We ran transition-state theory on optB88-vdW//r²SCAN+rVV10 (no better than guessing on published processes) on the initial uptake of dicarbonyl(cyclopentadienyl)cobalt with no inhibitor on adsorbate-free TiN(100) paired with non-crystalline SiO2 bearing 4.1 OH per square nanometre (precursor gas at 10 Pa) (remark: r2SCAN+rVV10 missed its lab check on sticking probabilities; first steps on ideal surfaces, not a film's selectivity; one patch of a glass that a learned potential made; the limits are for a further step that takes 1 s or no time; the slab has a lower form; this approach missed its lab check on selectivity; uptake on SiO2 may be too low; uptake on TiN(100) may be too high) and found that its lower limit of log10 of the uptake rate on TiN(100) over that on SiO2 at 350 °C is 2.1 and its log10 of the TiN(100)/SiO2 uptake rate ratio, upper limit, at 350 °C is 11.0.